Relaxed structures from a DFT study of the reaction Si-CH3 + CH3OH → Si-OCH3 + CH4 of one molecule with one Si-CH3 bond in hydrogenated amorphous silicon carbide (SiC:H) with 42% H (modelled as Si40C44H60)

They can include metastable forms, forms that only their symmetry keeps from distorting, and reference structures, such as a clean host or a free molecule. Many lattices were held, and may come from another functional. Learned potentials proposed many of the starting structures, and made any amorphous part.

A cell of the film with the gas or its products, at a minimum along the reaction's path (45 C, 64 H, 1 O and 40 Si atoms), relaxed in r2SCAN+rVV10:
150
Lattice="10.943 0.0954 0.0464 0.0958 11.2304 -0.11 0.0471 -0.1086 11.5707" pbc="T T T"
H 7.914 10.881 -0.003
H 4.725 2.055 0.069
Si 9.62 3.097 0.098
C 7.881 3.926 0.126
Si 8.391 5.719 0.125
H 0.728 7.349 0.095
H 7.078 7.833 0.133
H 3.082 1.027 0.234
C 6.855 6.773 0.28
H 5.617 10.989 0.297
Si 4.011 4.301 0.443
H 10.152 9.802 0.589
H 8.506 8.878 0.748
C 10.962 10.527 0.659
Si 1.633 9.52 0.782
Si 3.055 6.843 0.909
C 1.388 7.676 0.904
H 2.774 3.784 1.103
H 10.602 5.885 1.17
C 4.489 8.017 1.231
C 6.982 1.767 1.543
H 6.033 1.222 1.641
C 9.583 5.855 1.574
H 10.786 11.137 1.555
Si 6.91 3.675 1.739
C 5.327 4.773 1.738
O 8.56 8.835 1.719
Si 5.816 6.694 1.805
H 0.908 7.394 1.843
H 6.872 10.064 1.833
H 0.327 2.777 1.877
C 10.171 2.908 1.883
H 2.977 11.149 2.045
H 2.968 5.903 2.063
H 9.421 6.815 2.064
H 8.451 10.867 2.086
C 7.879 9.951 2.253
C 2.568 10.155 2.264
H 7.572 1.422 2.404
H 9.803 2.001 2.38
H 4.849 4.47 2.679
Si 3.896 8.939 2.726
Si 9.548 4.441 2.799
H 10.379 8.357 2.917
H 7.653 7.537 3.082
H 1.893 10.28 3.12
H 7.79 9.789 3.324
H 4.713 1.022 3.449
C 7.775 4.167 3.372
H 3.186 7.822 3.449
C 6.701 7.125 3.453
H 9.507 11.275 3.811
H 10.477 4.705 3.937
C 10.545 8.054 3.949
H 7.8 3.257 4
C 5.025 9.612 4.004
H 4.623 5.518 4.073
H 10.334 6.989 4.057
H 0.668 8.101 4.14
H 0.232 10.755 4.083
H 2.188 1.367 4.196
H 5.323 2.687 4.395
Si 7.013 5.581 4.434
H 7.594 0.454 4.508
Si 5.143 0.154 4.574
C 10.18 10.908 4.588
Si 6.234 8.434 4.771
C 5.19 5.305 4.989
Si 9.673 9.196 5.12
H 2.662 3.635 5.154
C 6.823 0.574 5.277
H 9.245 5.742 5.304
H 2.497 8.988 5.375
Si 4.976 3.561 5.535
H 2.92 6.607 5.454
Si 3.906 9.451 5.537
Si 2.531 1.341 5.649
H 6.849 1.624 5.574
C 7.816 9.06 5.595
H 9.865 2.198 5.65
C 8.294 5.899 5.831
H 1.002 5.727 5.919
C 3.873 0.086 5.978
C 3.141 3.126 6.021
Si 10.194 0.833 6.149
H 0.292 4.136 6.155
Si 4.224 6.423 6.157
H 1.367 10.765 6.17
C 5.023 8.096 6.31
C 1.085 0.585 6.581
Si 7.45 10.682 6.587
C 0.82 4.949 6.669
Si 8.431 7.657 6.724
C 10.129 8.591 6.843
C 6.266 3.613 6.896
H 0.124 7.938 6.85
Si 7.938 4.509 7.123
H 6.499 2.614 7.274
H 9.986 3.025 7.404
Si 2.419 4.276 7.389
H 0.147 5.351 7.434
C 8.979 0.234 7.526
H 5.335 1.577 7.588
Si 4.552 0.351 7.666
C 3.811 5.518 7.749
C 6.006 10.342 7.89
C 9.122 3.253 8.036
Si 5.75 8.44 8.029
H 1.372 7.065 8.081
H 2.82 9.382 8.119
Si 9.951 9.943 8.186
Si 5.129 4.261 8.255
C 7.476 7.709 8.345
Si 1.399 0.597 8.406
H 0.549 1.72 8.841
H 9.563 3.863 8.833
Si 8.699 1.596 8.907
Si 7.733 5.912 8.891
C 3.244 0.82 8.996
C 2.155 3.64 9.149
C 1.689 7.278 9.106
C 0.539 10.391 9.099
H 1.23 3.109 9.346
Si 3.409 6.53 9.3
Si 1.898 9.122 9.293
Si 3.745 2.664 9.408
Si 8.201 9.111 9.475
C 6.274 4.888 9.564
C 4.857 7.728 9.567
Si 6.575 10.866 9.578
C 7.047 1.462 9.829
H 2.117 4.541 9.771
H 10.007 5.289 9.824
H 0.963 6.807 9.773
C 9.209 5.999 10.046
H 9.646 6.999 9.993
Si 6.541 3.243 10.466
Si 5.567 6.252 10.577
Si 3.485 0.005 10.697
C 9.557 1.417 10.667
Si 10.984 0.254 10.838
H 8.702 8.592 10.776
C 2.758 9.58 10.848
C 5.306 10.524 10.896
H 1.247 1.021 10.976
C 4.775 2.836 11.004
C 3.775 5.755 11.025
H 10.661 3.92 11.08
Si 4.49 8.833 11.074
Si 7.889 1.003 11.479

A cell of the film with the gas or its products, at a minimum along the reaction's path (45 C, 64 H, 1 O and 40 Si atoms), relaxed in r2SCAN+rVV10:
150
Lattice="10.943 0.0954 0.0464 0.0958 11.2304 -0.11 0.0471 -0.1086 11.5707" pbc="T T T"
H 4.686 2.103 0.062
Si 9.554 3.122 0.078
C 7.828 3.973 0.123
Si 8.341 5.772 0.135
H 7.079 7.907 0.142
H 7.867 10.883 0.095
H 3.01 1.066 0.2
C 6.817 6.848 0.275
H 5.556 11.013 0.274
Si 3.954 4.351 0.407
H 10.056 9.778 0.387
C 10.867 10.496 0.521
C 1.305 7.678 0.742
Si 1.544 9.519 0.678
Si 2.986 6.885 0.842
H 2.702 3.846 1.049
H 10.55 5.88 1.18
C 4.407 8.068 1.179
H 10.666 11.098 1.415
C 6.937 1.783 1.536
H 8.518 8.788 1.535
H 5.991 1.232 1.628
C 9.538 5.895 1.602
H 0.727 7.385 1.616
Si 6.843 3.702 1.725
C 5.261 4.82 1.706
Si 5.738 6.748 1.772
H 0.256 2.818 1.867
C 10.101 2.934 1.862
H 2.892 5.956 2.003
H 2.795 11.155 2.023
H 9.452 6.847 2.14
C 2.421 10.138 2.205
H 9.021 10.357 2.182
H 9.742 2.018 2.348
H 7.536 1.414 2.385
C 8.571 9.401 2.439
H 4.778 4.531 2.648
Si 3.805 8.981 2.675
Si 9.467 4.451 2.802
H 7.545 9.592 2.788
H 1.719 10.215 3.045
H 7.575 7.535 3.118
H 4.586 1.102 3.415
C 7.684 4.205 3.355
C 6.589 7.175 3.433
H 3.183 7.835 3.422
H 0.752 7.973 3.423
O 9.361 8.696 3.405
H 1.323 6.284 3.563
H 9.329 0.378 3.85
C 4.915 9.691 3.946
H 7.696 3.303 3.995
H 10.369 4.64 3.969
C 0.748 7.08 4.041
H 2.122 1.448 4.148
H 4.532 5.562 4.06
H 11.017 10.965 4.083
H 10.665 6.852 4.238
H 5.24 2.747 4.372
Si 6.915 5.626 4.401
Si 5.03 0.229 4.53
H 7.462 0.459 4.457
C 10.018 11.119 4.517
Si 6.103 8.511 4.728
Si 9.347 9.436 4.913
C 5.109 5.35 4.97
H 1.214 7.328 4.989
C 6.709 0.655 5.226
H 2.595 3.717 5.16
H 9.154 5.822 5.227
H 2.397 9.059 5.325
H 6.774 1.717 5.466
Si 4.906 3.611 5.521
H 2.855 6.611 5.474
Si 3.803 9.514 5.495
Si 2.448 1.414 5.605
C 7.625 9.19 5.576
H 9.78 2.364 5.67
C 8.208 5.969 5.77
C 3.774 0.145 5.944
C 3.074 3.18 6.01
H 0.876 5.705 5.974
Si 10.091 0.979 6.119
Si 4.161 6.466 6.146
H 1.241 10.864 6.109
H 0.22 4.107 6.24
C 4.921 8.159 6.273
C 0.986 0.687 6.527
C 10.023 8.692 6.541
Si 8.337 7.745 6.612
H 10.976 8.161 6.593
Si 7.311 10.79 6.564
C 0.74 4.937 6.734
C 6.215 3.666 6.868
Si 7.883 4.579 7.089
H 6.464 2.666 7.232
Si 2.371 4.309 7.402
C 8.881 0.325 7.47
H 5.254 1.637 7.531
H 9.95 3.123 7.487
H 0.084 5.329 7.518
Si 4.461 0.415 7.63
C 3.772 5.549 7.735
H 1.422 7.154 7.923
C 5.91 10.413 7.867
Si 5.689 8.504 7.981
H 2.794 9.463 8.046
Si 9.882 10.006 8.024
C 9.037 3.319 8.057
Si 5.093 4.305 8.243
Si 1.33 0.671 8.35
C 7.431 7.773 8.272
H 0.478 1.782 8.817
Si 8.62 1.644 8.892
H 9.41 3.926 8.89
Si 7.698 5.985 8.859
C 3.173 0.883 8.962
C 1.661 7.341 8.976
C 0.472 10.431 8.975
C 2.12 3.682 9.165
Si 1.851 9.183 9.197
Si 3.371 6.579 9.257
Si 3.706 2.71 9.398
H 1.198 3.147 9.365
Si 8.177 9.169 9.395
C 6.245 4.943 9.543
C 4.817 7.777 9.525
Si 6.509 10.921 9.543
H 0.882 6.855 9.569
C 6.984 1.502 9.828
H 2.078 4.589 9.777
H 9.963 5.366 9.82
H 9.584 7.069 10.025
C 9.156 6.064 10.05
Si 6.497 3.295 10.457
Si 5.535 6.315 10.547
C 9.488 1.441 10.64
Si 3.42 0.053 10.656
Si 10.908 0.266 10.74
H 8.656 8.682 10.715
C 2.694 9.624 10.77
H 1.183 1.009 10.902
C 5.244 10.569 10.865
C 4.731 2.879 10.991
C 3.739 5.803 10.979
Si 4.427 8.882 11.023
H 10.595 3.944 11.056
H 0.779 7.26 11.435
Si 7.83 1 11.479

A cell of the film after the reaction, with the volatile product taken out (44 C, 60 H, 1 O and 40 Si atoms), relaxed in r2SCAN+rVV10:
145
Lattice="10.943 0.0954 0.0464 0.0958 11.2304 -0.11 0.0471 -0.1086 11.5707" pbc="T T T"
H 4.653 2.11 0.041
Si 9.54 3.133 0.073
C 7.811 3.98 0.112
Si 8.326 5.778 0.122
H 0.606 7.373 0.128
H 7.065 7.915 0.149
H 7.878 10.888 0.106
H 2.997 1.075 0.181
C 6.802 6.855 0.273
H 5.542 11.023 0.266
Si 3.938 4.356 0.408
H 10.066 9.857 0.357
C 10.886 10.561 0.508
Si 1.548 9.568 0.7
Si 2.965 6.896 0.883
C 1.293 7.734 0.898
H 2.696 3.841 1.06
H 10.552 5.859 1.146
C 4.396 8.074 1.19
H 10.671 11.182 1.386
C 6.931 1.789 1.528
H 5.979 1.245 1.608
C 9.541 5.885 1.57
H 8.847 8.545 1.603
Si 6.839 3.708 1.72
C 5.255 4.819 1.703
Si 5.727 6.75 1.772
H 0.245 2.809 1.857
C 10.09 2.935 1.861
H 0.829 7.519 1.87
H 2.893 5.95 2.033
H 2.86 11.222 1.986
H 9.485 6.818 2.136
H 9.394 10.102 2.238
C 2.457 10.222 2.19
H 9.726 2.022 2.348
H 7.52 1.407 2.377
C 8.872 9.188 2.487
H 4.771 4.528 2.644
Si 3.788 9.01 2.669
Si 9.473 4.467 2.789
H 7.838 9.45 2.756
H 1.77 10.327 3.039
H 7.566 7.529 3.109
H 4.597 1.098 3.406
C 7.688 4.216 3.352
C 6.582 7.174 3.43
H 3.071 7.899 3.395
O 9.551 8.492 3.548
H 9.293 0.291 3.859
H 10.396 4.726 3.931
C 4.913 9.685 3.946
H 7.705 3.311 3.987
H 4.516 5.566 4.044
H 2.121 1.454 4.134
H 11.013 10.938 4.061
H 5.227 2.75 4.369
Si 6.903 5.63 4.402
Si 5.031 0.226 4.525
H 7.462 0.452 4.452
C 10.019 11.06 4.515
Si 6.106 8.51 4.726
C 5.085 5.359 4.96
Si 9.399 9.369 4.964
H 2.58 3.714 5.134
C 6.71 0.646 5.223
H 9.14 5.842 5.219
H 2.387 9.055 5.316
H 2.814 6.656 5.433
H 6.773 1.708 5.468
Si 4.885 3.62 5.512
Si 3.795 9.519 5.49
Si 2.441 1.417 5.592
H 9.768 2.323 5.632
C 7.643 9.173 5.569
C 8.196 5.969 5.773
C 3.77 0.152 5.935
H 0.908 5.776 5.905
C 3.052 3.189 5.995
Si 10.086 0.946 6.101
H 0.208 4.184 6.143
Si 4.124 6.483 6.126
H 1.25 10.85 6.085
C 4.91 8.163 6.268
C 0.983 0.671 6.505
Si 8.325 7.731 6.629
H 10.983 8.113 6.636
C 10.033 8.656 6.594
Si 7.316 10.776 6.556
C 0.733 4.999 6.657
C 6.188 3.679 6.863
Si 7.863 4.579 7.083
H 6.431 2.679 7.232
H 9.926 3.113 7.433
Si 2.337 4.332 7.371
C 8.881 0.309 7.467
H 5.253 1.638 7.531
H 11.001 5.493 7.469
Si 4.459 0.418 7.62
C 3.734 5.572 7.722
C 5.904 10.41 7.859
C 9.028 3.317 8.025
Si 5.67 8.503 7.981
H 2.767 9.424 8.048
Si 9.878 9.993 8.044
H 1.275 7.091 8.052
Si 5.06 4.324 8.231
Si 1.324 0.664 8.327
C 7.409 7.773 8.279
H 0.468 1.781 8.774
H 9.423 3.924 8.848
C 3.162 0.884 8.947
Si 8.612 1.647 8.879
Si 7.669 5.982 8.856
C 0.469 10.438 8.975
C 2.081 3.694 9.132
C 1.614 7.333 9.064
Si 1.832 9.177 9.213
H 1.16 3.158 9.332
Si 3.339 6.586 9.268
Si 3.675 2.723 9.378
Si 8.162 9.168 9.405
C 6.212 4.95 9.54
C 4.792 7.78 9.526
Si 6.499 10.921 9.537
C 6.975 1.503 9.82
H 2.041 4.596 9.753
H 9.938 5.358 9.803
H 0.897 6.893 9.762
C 9.134 6.061 10.034
H 9.567 7.064 9.998
Si 6.476 3.297 10.448
Si 3.409 0.056 10.644
C 9.481 1.458 10.625
Si 5.509 6.323 10.552
Si 10.92 0.308 10.716
H 8.637 8.681 10.729
C 2.682 9.627 10.777
H 1.187 1.066 10.854
C 5.232 10.571 10.859
C 4.704 2.889 10.973
C 3.707 5.817 10.996
Si 4.413 8.884 11.028
H 10.584 3.954 11.057
Si 7.828 1.003 11.471

A cell of the film after the reaction, with the volatile product taken out (44 C, 60 H, 1 O and 40 Si atoms), relaxed in r2SCAN+rVV10:
145
Lattice="10.943 0.0954 0.0464 0.0958 11.2304 -0.11 0.0471 -0.1086 11.5707" pbc="T T T"
H 4.644 2.127 0.02
Si 9.524 3.158 0.048
C 7.797 4.006 0.086
Si 8.303 5.806 0.084
H 7.05 7.937 0.131
H 7.826 10.916 0.099
H 2.975 1.113 0.167
C 6.781 6.876 0.236
H 5.515 11.045 0.247
Si 3.93 4.378 0.383
H 9.982 9.758 0.471
C 10.784 10.497 0.579
C 1.283 7.72 0.736
Si 1.502 9.564 0.691
Si 2.956 6.913 0.83
H 2.686 3.872 1.039
H 10.511 5.955 1.094
C 4.381 8.093 1.16
C 6.911 1.827 1.518
C 9.505 5.963 1.531
H 10.577 11.094 1.477
H 5.96 1.285 1.613
H 0.698 7.411 1.596
Si 6.829 3.744 1.699
C 5.241 4.852 1.683
Si 5.721 6.779 1.741
H 0.249 2.889 1.817
C 10.093 3.006 1.832
H 2.863 11.199 1.908
H 2.848 5.992 2
H 9.393 6.927 2.042
C 2.443 10.217 2.169
H 9.74 2.102 2.344
H 7.511 1.45 2.362
H 4.756 4.555 2.621
Si 3.794 9.025 2.647
Si 9.463 4.539 2.751
H 7.571 7.665 3.03
H 1.79 10.395 3.031
C 7.691 4.264 3.32
H 4.589 1.132 3.397
H 0.423 6.667 3.404
C 6.615 7.235 3.377
H 3.118 7.9 3.39
H 0.943 8.375 3.44
H 9.331 0.089 3.789
H 10.382 4.783 3.899
C 0.316 7.623 3.923
O 9.884 8.107 3.946
C 4.921 9.717 3.918
H 7.721 3.364 3.961
H 4.533 5.607 4.008
H 0.134 10.758 4.021
H 2.086 1.452 4.131
H 5.249 2.785 4.33
H 7.472 0.456 4.426
Si 6.93 5.684 4.367
Si 5.035 0.254 4.506
C 10.066 10.942 4.486
Si 6.123 8.539 4.688
C 5.106 5.399 4.922
H 0.677 7.496 4.948
Si 9.466 9.284 5.038
H 2.575 3.725 5.1
C 6.722 0.655 5.2
H 9.149 5.876 5.231
H 2.399 9.087 5.292
H 2.822 6.67 5.403
H 6.796 1.715 5.45
H 9.736 2.243 5.539
Si 4.896 3.652 5.471
C 7.673 9.163 5.536
Si 3.806 9.543 5.463
Si 2.431 1.426 5.584
H 0.901 5.702 5.825
C 8.197 5.988 5.771
C 3.771 0.172 5.916
C 3.059 3.206 5.958
Si 10.078 0.889 6.06
Si 4.134 6.506 6.095
H 1.268 10.851 6.113
H 0.196 4.138 6.177
C 4.916 8.188 6.237
C 0.972 0.673 6.511
Si 7.325 10.78 6.532
C 0.733 4.981 6.629
Si 8.31 7.74 6.657
C 10.004 8.68 6.739
C 6.183 3.695 6.836
H 10.936 8.117 6.828
Si 7.855 4.592 7.064
H 6.418 2.689 7.195
H 9.874 3.06 7.332
Si 2.345 4.345 7.339
H 11.018 5.529 7.425
C 8.868 0.311 7.456
H 5.234 1.659 7.53
Si 4.445 0.435 7.607
C 3.737 5.59 7.688
C 5.897 10.428 7.835
H 1.377 7.178 7.926
C 9.03 3.318 7.98
Si 5.651 8.527 7.963
H 2.733 9.486 8.043
Si 9.836 10.015 8.11
Si 5.054 4.337 8.204
Si 1.287 0.68 8.345
C 7.377 7.793 8.287
H 0.444 1.799 8.805
H 9.504 3.93 8.757
Si 7.652 5.994 8.836
C 3.138 0.904 8.935
Si 8.6 1.663 8.864
C 1.618 7.36 8.979
C 0.432 10.46 9.019
C 2.078 3.716 9.1
Si 3.331 6.605 9.232
Si 1.805 9.204 9.206
H 1.153 3.183 9.292
Si 3.664 2.741 9.358
Si 8.11 9.186 9.438
C 6.197 4.968 9.517
C 4.764 7.81 9.503
Si 6.472 10.943 9.524
H 0.845 6.865 9.571
H 2.032 4.621 9.716
C 6.957 1.525 9.8
H 9.92 5.373 9.776
C 9.121 6.081 10.002
H 9.552 7.085 9.962
Si 6.462 3.318 10.426
Si 5.494 6.348 10.52
Si 3.38 0.085 10.635
C 9.452 1.465 10.63
Si 10.854 0.273 10.787
H 8.562 8.69 10.761
C 2.648 9.66 10.773
C 5.199 10.601 10.839
H 1.128 1.01 10.982
C 4.693 2.908 10.954
H 10.563 3.968 11.004
C 3.702 5.83 10.96
Si 4.385 8.913 11.007
H 0.758 7.326 11.421
Si 7.795 1.029 11.463

A cell of the film with the gas or its products, at a minimum along the reaction's path (45 C, 64 H, 1 O and 40 Si atoms), relaxed in r2SCAN+rVV10:
150
Lattice="11.5108 0.0147 0.3365 0.017 11.3964 0.351 0.337 0.3487 11.2962" pbc="T T T"
C 2.878 0.756 0.227
O 2.735 3.886 0.211
C 5.237 3.155 0.259
H 7.369 1.222 0.368
Si 1.106 1.453 0.417
H 0.82 4.674 0.402
H 0.507 6.628 0.379
H 10.16 3.792 0.453
H 6.518 8.091 0.5
H 8.802 6.204 0.597
C 7.973 0.464 0.911
C 11.119 0.305 0.986
Si 10.214 8.101 0.955
H 3.025 4.2 1.08
H 5.308 10.12 1.082
Si 9.557 1.446 1.218
H 4.986 3.303 1.314
H 6.818 5.338 1.451
C 9.327 6.572 1.488
H 10.093 5.814 1.716
Si 1.587 8.888 1.694
C 0.939 2.448 2.021
H 1.577 3.331 2.124
C 5.208 10.478 2.115
H 1.883 5.672 2.249
Si 3.534 11.408 2.211
Si 6.684 0.12 2.281
H 4.651 6.668 2.267
H 6.624 8.409 2.368
C 11.143 8.886 2.435
H 6.171 1.504 2.514
H 11.421 2.816 2.488
H 7.726 4.238 2.466
C 7.108 5.147 2.494
H 9.565 1.953 2.621
Si 2.258 7.039 2.711
H 8.205 8.954 2.777
Si 8.215 6.61 2.944
C 2.701 9.847 2.889
Si 10.976 10.674 2.853
H 3.693 2.255 3.008
H 6.2 4.915 3.043
C 4.128 7.179 3.091
C 7.397 8.283 3.132
C 3.302 1.253 3.23
Si 4.371 9.097 3.184
H 9.597 10.878 3.344
Si 1.453 1.422 3.542
H 11.339 4.94 3.805
C 0.592 11.134 4.013
H 3.832 0.897 4.122
C 1.172 7.712 4.179
Si 10.806 8.075 4.201
H 4.05 4.782 4.281
H 1.82 5.051 4.31
C 7.253 10.974 4.355
C 9.32 6.622 4.456
Si 1.758 9.675 4.472
H 8.296 11.26 4.49
H 0.575 3.378 4.611
H 6.646 0.212 4.684
Si 4.454 6.171 4.684
Si 6.857 9.176 4.719
H 8.492 3.689 4.757
Si 10.399 5.222 4.933
C 5.009 9.244 4.926
C 1.192 2.583 5.042
H 9.954 2.74 5.024
H 6.392 4.751 4.961
H 9.742 0.419 5.05
H 2.178 3.053 5.175
Si 1.535 6.197 5.197
C 9.434 3.656 5.321
C 6.208 5.746 5.385
H 4.728 8.283 5.388
H 4.459 0.339 5.783
Si 7.92 6.555 5.813
C 10.526 9.145 5.763
Si 10.955 11.019 5.75
C 3.138 6.596 6.06
C 7.505 8.296 6.272
Si 4.342 10.263 6.332
H 5.896 5.515 6.418
C 11.424 5.916 6.397
C 2.463 9.806 6.366
H 8.228 11.468 6.494
Si 0.557 2.116 6.76
H 3.368 5.863 6.851
Si 9.012 9.138 6.887
C 11.494 0.336 7.043
Si 11.333 7.78 6.983
Si 2.265 8.041 6.988
Si 9.129 3.762 7.154
C 8.379 5.514 7.393
C 8.432 10.893 7.4
H 5.319 7.144 7.521
H 8.095 2.801 7.639
H 1.67 4.618 7.736
H 7.373 5.214 7.741
Si 6.319 8.217 7.724
H 6.345 1.051 7.845
C 5.445 9.857 7.835
Si 1.479 10.769 7.833
H 3.755 0.366 7.909
Si 11.722 4.927 7.939
C 10.773 3.331 7.997
H 4.462 2.884 8.229
C 9.946 8.071 8.226
Si 6.835 11.046 8.378
Si 9.929 11.397 8.399
C 2.809 0.273 8.459
Si 2.163 2.044 8.547
H 4.817 9.84 8.736
Si 8.813 6.714 8.776
C 2.639 7.79 8.799
H 2.494 6.713 8.95
C 3.699 3.036 9.007
H 3.702 7.978 9
H 3.527 4.113 9.095
H 11.428 5.776 9.12
C 7.26 7.649 9.278
Si 10.347 9.433 9.432
C 0.584 10.059 9.38
C 9.899 0.887 9.659
Si 10.664 2.603 9.758
H 6.575 6.931 9.761
C 0.905 2.028 9.904
H 1.757 4.749 10.049
H 9.287 5.95 9.964
H 5.428 1.354 10.082
Si 1.588 8.687 10.071
C 7.185 10.679 10.16
H 4.712 10.721 10.437
Si 4.432 2.323 10.62
H 11.385 6.922 10.557
Si 7.628 8.92 10.617
Si 3.307 11.112 10.583
H 6.325 11.06 10.711
Si 11.568 11.698 10.753
C 0.375 7.597 10.911
C 2.038 5.082 11.048
H 2.4 6.109 11.002
Si 8.737 11.235 11.019
H 5.548 4.482 11.063
C 9.417 9.421 11.088
H 8.885 3.657 11.209
C 9.92 3.309 11.326
C 2.657 9.511 11.304
H 6.606 3.144 11.53
H 3.585 8.928 11.465

A cell of the film with the gas or its products, at a minimum along the reaction's path (45 C, 64 H, 1 O and 40 Si atoms), relaxed in r2SCAN+rVV10:
150
Lattice="11.5108 0.0147 0.3365 0.017 11.3964 0.351 0.337 0.3487 11.2962" pbc="T T T"
C 2.748 0.663 0.213
H 7.268 1.18 0.349
Si 0.995 1.378 0.373
H 6.491 8.003 0.474
H 8.759 6.133 0.563
C 4.659 3.137 0.65
H 2.608 5.735 0.655
C 7.888 0.427 0.887
Si 10.187 8.013 0.915
C 11.013 0.255 0.953
H 3.948 3.806 1.14
H 5.241 10.068 1.065
Si 9.474 1.412 1.188
H 5.188 2.565 1.418
H 6.837 5.213 1.398
C 9.277 6.502 1.458
H 10.036 5.739 1.694
Si 1.52 8.84 1.652
C 0.953 2.456 1.917
H 1.716 3.25 1.927
C 5.132 10.433 2.094
H 1.792 5.641 2.202
H 4.573 6.618 2.246
Si 3.447 11.347 2.193
H 11.492 2.966 2.369
H 6.5 8.288 2.354
C 11.084 8.833 2.392
H 7.649 4.148 2.523
C 7.055 5.071 2.466
H 6.132 1.433 2.566
H 9.522 1.924 2.591
Si 6.639 11.45 2.622
Si 2.178 7.003 2.696
H 8.076 8.891 2.693
Si 10.89 10.619 2.815
Si 8.153 6.546 2.906
C 2.627 9.791 2.863
H 3.656 2.179 3.029
H 6.106 4.888 2.965
C 4.049 7.127 3.069
C 7.303 8.205 3.092
C 3.226 1.188 3.216
Si 4.296 9.046 3.164
H 9.511 10.802 3.31
Si 1.38 1.41 3.481
H 11.271 4.894 3.77
C 0.51 11.113 3.961
H 3.714 0.789 4.113
C 1.093 7.67 4.152
Si 10.733 8.03 4.162
H 3.977 4.727 4.259
H 1.753 5.017 4.258
C 7.198 10.889 4.332
C 9.252 6.573 4.421
Si 1.677 9.646 4.437
H 8.242 11.169 4.469
H 0.491 3.351 4.579
H 8.421 3.643 4.723
Si 4.38 6.116 4.657
Si 6.786 9.1 4.688
H 6.324 4.703 4.903
Si 10.332 5.174 4.898
C 4.939 9.186 4.903
H 9.662 0.383 5.026
C 1.109 2.55 4.995
H 9.883 2.692 4.98
H 6.612 11.524 5.014
H 2.096 3.021 5.127
Si 1.464 6.149 5.163
C 9.365 3.608 5.282
C 6.141 5.69 5.345
H 4.648 8.228 5.364
C 10.453 9.109 5.716
Si 10.882 10.986 5.709
H 4.414 0.283 5.763
Si 7.853 6.498 5.778
C 3.066 6.552 6.023
C 7.438 8.236 6.242
C 2.391 9.772 6.327
Si 4.277 10.208 6.308
H 5.833 5.441 6.374
C 11.355 5.865 6.363
H 8.142 11.417 6.473
Si 0.486 2.075 6.722
H 3.29 5.834 6.827
Si 8.943 9.089 6.848
Si 11.269 7.736 6.928
Si 2.178 8.003 6.931
C 11.423 0.293 7.01
Si 9.064 3.711 7.116
C 8.319 5.463 7.355
C 8.354 10.838 7.375
H 5.268 7.071 7.514
H 8.027 2.751 7.596
H 1.613 4.549 7.661
H 7.313 5.171 7.714
Si 6.262 8.155 7.702
C 5.377 9.79 7.817
Si 1.41 10.728 7.803
H 3.687 0.337 7.874
H 6.261 0.986 7.859
Si 11.668 4.873 7.907
C 10.702 3.283 7.963
C 9.894 8.027 8.177
Si 6.764 10.982 8.368
Si 9.855 11.345 8.365
Si 2.075 2.011 8.534
H 4.267 3.292 8.457
Si 8.776 6.665 8.728
C 2.565 7.767 8.724
H 4.747 9.773 8.717
C 2.757 11.644 8.775
H 2.471 6.693 8.931
H 3.621 8.008 8.877
H 11.405 5.716 9.096
C 3.46 3.115 9.183
C 7.233 7.598 9.24
Si 10.29 9.382 9.392
C 0.522 10.004 9.355
H 3.031 4.084 9.468
C 9.81 0.831 9.624
Si 10.577 2.546 9.721
H 6.58 6.861 9.724
H 4.828 5.872 9.839
C 0.804 1.952 9.866
H 9.254 5.901 9.914
Si 1.535 8.614 10.028
C 7.119 10.606 10.149
H 5.415 1.542 10.212
H 11.291 6.931 10.427
H 4.648 10.758 10.406
Si 3.219 11.064 10.543
H 4.538 7.438 10.625
Si 7.59 8.85 10.592
Si 4.238 2.307 10.719
H 6.257 10.976 10.706
Si 11.476 11.636 10.718
C 4.511 6.351 10.771
C 0.335 7.49 10.843
O 3.205 5.873 11.039
Si 8.669 11.178 11.001
C 9.377 9.356 11.058
H 8.799 3.61 11.172
C 9.836 3.263 11.286
C 2.597 9.455 11.261
H 5.747 4.089 11.429
H 3.529 8.893 11.447
H 0.818 6.737 11.478
H 5.225 6.096 11.562
H 10.421 4.097 11.695
